First-principles data

Compound & Symmetry & Case & Theory & Result \\
\hline
monoclinic InAl$_{2}$As$_{2}$P & No. 6 & - & DFT-r2SCAN & density 4.073 g/cc; nearest-neighbor distance averaged over all atoms 2.432 Å; lattice parameter a 7.038 Å; cell length b 4.071 Å; unit cell dimension c 9.949 Å; lattice parameter β (conventional cell) 90.13 deg \\
Ca2N2F & C2/c & +2% biaxial strain in the (001) plane & DFT-HSE06 & mean atomic volume 15.3 A^3/atom \\